AlTi4N3 in P63/mmc was studied in r2SCAN meta-GGA, where its calculated density equals 4.81 g/cm3, its energy relative to the most stable decomposition products equals -23 meV/atom, its cohesive energy of the solid equals 6.23 eV atom⁻¹ and its total density of states (TDOS) at EF equals 0.15 per eV per atom. In experiments on it, the density is 4.7 g/cm³ (413 MAX phase).
Within r2SCAN meta-GGA, Y3Co8 in No. 229 is found to have a calculated density of 7.26 g/cm3, an energy relative to the most stable decomposition products of -41 meV/atom, a cohesive energy of the solid of 4.70 eV atom⁻¹ and a total density of states (TDOS) at EF of 0.51 per eV per atom.
MgNiGe in No. 62 was studied in r2SCAN meta-GGA, where its calculated density equals 5.76 g/cm3, its energy relative to the most stable decomposition products equals -9 meV/atom, its cohesive energy of the solid equals 3.78 eV atom⁻¹ and its total density of states (TDOS) at EF equals 0.39 per eV per atom.
Within r2SCAN meta-GGA, FeNi2Pd in No. 139 is found to have a calculated density of 9.62 g/cm3, an energy relative to the most stable decomposition products of 73 meV/atom, a cohesive energy of the solid of 4.58 eV atom⁻¹ and a total density of states (TDOS) at EF of 0.82 per eV per atom.
Within r2SCAN+D4, Cl2·2H2O in No. 8 is found to have a calculated density of 1.48 g/cm3 and an energy relative to the most stable decomposition products of 23 meV/atom.
Within r2SCAN meta-GGA, Mg2ScRuO6 in No. 1 is found to have a calculated density of 4.50 g/cm3, an energy relative to the most stable decomposition products of 21 meV/atom and a cohesive energy of the solid of 5.60 eV atom⁻¹.
TiCoH4 in No. 141 was studied in r2SCAN meta-GGA, where its calculated density equals 4.75 g/cm3, its energy relative to the most stable decomposition products equals 111 meV/atom, its cohesive energy of the solid equals 3.29 eV atom⁻¹ and its total density of states (TDOS) at EF equals 0.19 per eV per atom.
CoO(OH) in No. 186 was studied in r2SCAN+rVV10, where its calculated density equals 5.02 g/cm3, its energy relative to the most stable decomposition products equals -22 meV/atom and its cohesive energy of the solid equals 4.54 eV atom⁻¹. As measured, CoO(OH) (R-3m) has a density of 4.6 g/cm³.
K2MgFeH6 in No. 225 (no spin) was studied in r2SCAN meta-GGA, where its calculated density equals 2.53 g/cm3 and its cohesive energy of the solid equals 2.36 eV atom⁻¹.
Cs2MoO3(SeO3) in Pnma was studied in r2SCAN+U, where its calculated density equals 4.38 g/cm3 and its energy relative to the most stable decomposition products equals 42 meV/atom.
Cs3BiTe3 in No. 161 was studied in GGA-PBE, where its calculated density equals 4.46 g/cm3, its energy relative to the most stable decomposition products equals 14 meV/atom and its cohesive energy of the solid equals 2.53 eV atom⁻¹.
Na6ZnSn2 in No. 12 was studied in r2SCAN meta-GGA, where its calculated density equals 2.90 g/cm3, its energy relative to the most stable decomposition products equals -8 meV/atom and its cohesive energy of the solid equals 1.83 eV atom⁻¹.